First-principles data

According to r²SCAN+rVV10, Fm-3m Cu(100) on Pnma SrZrO3(010) has a minimum interfacial distance of 2.00 angstrom and an interfacial dipole energy of 1.49 eV.
According to r²SCAN+rVV10 with HSE06 band edges, Im-3m Nb(110) on Pnma LaScO3(001), fit 2 (remark: this method failed a lab check: a barrier's change between two metals on one substrate) has an n-type Schottky barrier height of 1.47 eV and a p-type Schottky barrier height of 4.37 eV.
At the r²SCAN+rVV10 with HSE06 band edges level, a ScNiSb(110)/ZnTe(110) junction shows an E$_v$(ScNiSb) - E$_v$(ZnTe) of 1.34 eV and an E$_c$(ScNiSb) - E$_c$(ZnTe) of -0.334 eV.
According to r²SCAN+rVV10, Si(100) covered by BaAl$_2$O$_4$(0001), lattice match 3 has a minimum interfacial distance of 1.69 angstrom and an interfacial dipole energy of -3.46 eV.